Calculations on a neutral Be atom on Ga's site in clean GaAs (110) (1.35 nm² supercell) with HSE06-D3(BJ)//r²SCAN+rVV10 (remark: r2SCAN+rVV10 missed its lab check; its electronic state is in doubt) yield an E_seg(6→surface), negative = favourable of 0.01 eV, a segregation energy from the sixth atomic layer to the second atomic layer, negative if favourable of 0.10 eV, an E_seg (layer 6 → layer 3), negative if favorable of -0.02 eV and a ΔE(6→4), negative when favorable of -0.02 eV. Calculations on a neutral Ge atom on Al's site in clean AlAs (110) (1.36 nm² supercell) with HSE06-D3(BJ)//r²SCAN+rVV10 (remark: r2SCAN+rVV10 missed its lab check) yield an E_seg(6→surface), negative = favourable of -1.03 eV. Calculations on a neutral Sb atom on N's site in clean AlN (10-10) (1.23 nm² supercell) with RPBE//r²SCAN+rVV10 (remark: r2SCAN+rVV10 missed its lab check; includes a rearrangement of the surface) yield an E_seg(6→surface), negative = favourable of -6.89 eV, a segregation energy from the sixth atomic layer to the second atomic layer, negative if favourable of -5.36 eV, an E_seg (layer 6 → layer 3), negative if favorable of -1.02 eV and a ΔE(6→4), negative when favorable of -0.28 eV. Calculations on a neutral Sb atom on As's site in clean AlAs (110) (1.36 nm² supercell) with HSE06-D3(BJ)//r²SCAN+rVV10 (remark: r2SCAN+rVV10 missed its lab check) yield an E_seg(6→surface), negative = favourable of -0.38 eV, a segregation energy from the sixth atomic layer to the second atomic layer, negative if favourable of -0.05 eV, an E_seg (layer 6 → layer 3), negative if favorable of -0.09 eV and a ΔE(6→4), negative when favorable of -0.02 eV.